Computed values

Calculations on Ir<sub>5</sub>ScY<sub>4</sub> in No. 123 with r2SCAN meta-GGA yield a mean Bader basin volume (Y) of 13.5 Å³, a mean Bader basin volume (Sc) of 9.8 Å³ and a mean Bader basin volume (Ir) of 25.7 Å³.

Calculations on Eu<sub>2</sub>InNbO<sub>6</sub> in No. 14 with r2SCAN meta-GGA yield a mean Bader charge (Eu) of 1.68 e, a mean Bader charge (In) of 1.97 e, a mean Bader charge (Nb) of 2.74 e and a mean Bader charge (O) of -1.34 e.

With r2SCAN+rVV10 shifted to the HSE06 gap, we obtain for C<sub>12</sub>H<sub>16</sub>CaN<sub>12</sub>O<sub>16</sub>Rb<sub>2</sub> in No. 12 an onset of direct absorption at 1 per μm of 6.38 eV, a calculated onset above band gap of 0.18 eV, an onset of direct absorption at 10 per μm of 6.46 eV, a direct absorption at 589 nm of 0.00 per μm and an efficiency of an ideal solar cell 0.5 μm thick by direct absorption of 0.0 %.

With r2SCAN meta-GGA, we obtain for B<sub>4</sub>Ru<sub>5</sub>Zn<sub>2</sub> in No. 55 a field gradient Vzz (Zn) of 3.76 ×10²¹ V/m², a field gradient's asymmetry (Zn) of 0.97, a quadrupole coupling size (Zn) of 11.1 MHz and a highest NQR line (Zn) of 2.95 MHz.